Simulation summary

WS₂ (2H polytype, P63/mmc) containing 7.7×10²⁰ F atoms per cm³ on 2.08% of its S lattice sites, bulk layered crystal, periodic array of neutral dopants, at the undoped r2SCAN+rVV10 lattice, site symmetry m, no spin-orbit coupling by TASK on r2SCAN+rVV10 geometries (remark: not checked against measurements; another form is close in energy, and other methods may prefer it) -> lowest majority-spin CBM sublevel shift (doped minus undoped) -0.087 eV, spectral weight of the lowest sublevel of the split conduction band edge (majority spin) 16 %, energy shift upon doping of the second-lowest majority-spin level of the split conduction band minimum 0.009 eV, majority-spin spectral weight of the second-lowest level of the split bottom of the conduction band 64 %, majority-spin doping-induced shift of the third-lowest split conduction band edge level 0.154 eV, w_3 of the split conduction band minimum (majority spin) 10 %
Ni2AuSn4 [R-3m] by r2SCAN with spin–orbit coupling (remark: not checked against measurements) -> S_F, summed over both spins 23.2 Å⁻², average carrier speed at the Fermi level 8.76 ×10⁵ m/s, density of states at the Fermi level 0.361 states/(eV atom)
Ti(NMe2)4 adsorbed on fluorinated bixbyite Y2O3(111), with 3.1 bridging F per nm², coverage 0.52 per nm², intact by r2SCAN+rVV10 -> net charge of the adsorbed species by Bader partitioning -0.08 e, vacuum-level change caused by the adsorbate -0.21 eV
CHF₃ on α-cristobalite SiO₂(101) with 4.9 F/nm², coverage 0.61 per nm², intact by r2SCAN+rVV10 (remark: not checked against measurements) -> adsorption energy (negative if bound) -0.28 eV
monoclinic HfO₂(001) hydroxylated to 7.6 bridged OH groups/nm², surface Hf atom (bonded to 6 O; 1.6 Å below the adsorbate-free surface's top heavy atom) beside the adsorbed product of the step O-H* + (O)2Hf(NMe2)2* → (O)3Hf(NMe2)* + HNMe2 (earlier: Hf(NMe2)4 binds at O-H and loses NMe2 as HNMe2, then the grafted group loses NMe2 as HNMe2 to another O-H), coverage 0.95 per nm² by r2SCAN ΔSCF on r2SCAN+rVV10 geometries (remark: its lab check passed, but had no case like this; the product may have lower forms; less sure for a transition metal in a compound) -> Hf 4f7/2 chemical shift referenced to the substrate's own Hf 4f7/2 line 0.01 eV, initial-state contribution to the Hf 4f7/2 core-level shift relative to the substrate peak -0.19 eV, Hf 4f7/2 core-level shift from the substrate line (final-state part only) 0.20 eV
single-layer WSe₂ stacked on polar single-layer CuBiP₂Se₆, 2×2 on 1×1 cells, the polar layer strained to fit, the polar layer's dipole towards WSe2, which lies on its side with the Cu by r2SCAN+rVV10 (remark: not checked against measurements) -> interlayer adhesion energy 17.19 meV/Å^2, distance from the top atomic plane of the lower layer to the bottom atomic plane of the upper layer 3.400 Å, change in electrostatic potential from the vacuum below to the vacuum above 0.301 V, electron transfer to WSe₂ from the polar layer -0.36 ×10¹² cm⁻²
reaction Al(N(CH₃)₂)2* → Al(N(CH₃)₂)* + N(CH₃)₂* on Al-terminated Ni₂Al₃(101̄1) by r2SCAN+rVV10//rev-vdW-DF2 (remark: this method puts whole depositions too far uphill) -> ΔE of reaction with adsorbates at infinite separation -0.09 eV
monoclinic ZrO₂ [P2₁/c], vacancy-Ta pair (V_O–Ta_Zr), charge 0, spin 1/2, on the O site with 4 Zr at a mean 2.21 Å, about C1 symmetry by r2SCAN on HSE06 geometries -> summed spin population Σρ(O) 0.25 electrons, summed spin population Σρ(Ta) 0.56 electrons, summed spin population Σρ(Zr) 0.19 electrons
gaseous GeCl2(NH2), name: amidodichlorogermanium by binary-encounter-Bethe (BEB) theory on G0W0 levels//ωB97X-D3(BJ) (remark: not checked against measurements) -> k_iz (Maxwellian, T_e = 2 eV) 3.4e-16 m³/s, k_iz (Maxwellian, T_e = 3 eV) 2.9e-15 m³/s, k_iz (Maxwellian, T_e = 5 eV) 1.9e-14 m³/s, k_iz (Maxwellian, T_e = 10 eV) 9.6e-14 m³/s
ligand-exchange pathway from ZrCl₄ + In(CH₃)₃ to Zr(CH₃)Cl₃ + In(CH₃)₂Cl in the gas phase by collision-limit rate theory on r2SCAN-D4//ωB97X-D3(BJ) (remark: not checked against measurements; no saddle was found, and the real rate may be far lower) -> log10 of an upper bound on the high-pressure-limit rate coefficient in cm³ molecule⁻¹ s⁻¹ at 100 °C -12.1, log10 of an upper bound on the high-pressure-limit rate coefficient in cm³ molecule⁻¹ s⁻¹ at 200 °C -11.4, log10 of an upper bound on the high-pressure-limit rate coefficient in cm³ molecule⁻¹ s⁻¹ at 300 °C -10.9, log10 of an upper bound on the high-pressure-limit rate coefficient in cm³ molecule⁻¹ s⁻¹ at 400 °C -10.6
Al₄Sb₃As [P4̄3m], Si substitutional on As, an ordered alloy by DD-RSH-CAM (remark: this method missed its lab check) -> most positive stable charge state 0.00 e, lowest charge state that is stable -1 e
InGaZnO4 [P2/m], Zn on Ga's site next to a vacancy of O, Ga and Zn ordered in rows, charge 0, spin 1/2, on the O site with 2 Ga and 2 Zn at a mean 1.99 Å, about Cs symmetry, nucleus: Zn with 4 O at 1.97 to 2.12 Å, part of the defect, 3.35 Å from the atom with the most spin by PBEsol on HSE06 geometries (remark: this charge is never the stable one) -> ⁶⁷Zn electric quadrupole coupling e²qQ/h 39.1 MHz, Voronoi spin population of the atom 0.094 electrons
hexagonal La2O3 [P-3m1], Zr on La's site, charge 0, spin 1/2, about Cs symmetry, nucleus: La with 7 O at 2.32 to 2.79 Å, 3.72 Å from the atom with the most spin by DD-PBE0 on HSE06 geometries (remark: this charge is never the stable one) -> Voronoi spin population of the atom 0.008 electrons
the gas-phase dissociation MoF5(SH) → MoF5 + SH by CCSD(T)//ωB97X-D3(BJ) (remark: not checked against measurements; some of this molecule's thresholds have a large triples correction) -> bond dissociation energy at 0 K 1.32 eV
RuO₄ on the Si₀.₅Ge₀.₅(100) surface bearing OH on Si and H on Ge of every dimer in the alternate-side configuration, coverage 0.82 per nm², intact by ωB97M-V//r2SCAN+rVV10 (remark: not checked against measurements; one random arrangement of the alloy; at best metastable, as a reacted form is lower in r2SCAN+rVV10; a bond of the surface opens) -> adsorption energy (negative if bound) -3.66 eV
one Au atom adsorbed on the Rh(111) slab with an applied equibiaxial tensile strain of 1.5% by transition-state theory on r2SCAN+rVV10 with PBEsol's prefactor (remark: not checked against measurements; the slab's magnetism may be an artefact; only a scale, as the barrier is under 3 kT) -> single-path hopping rate in the most favourable direction at 250 °C 5.9e+10 s⁻¹, single-path hopping rate in the most favourable direction at 400 °C 1.1e+11 s⁻¹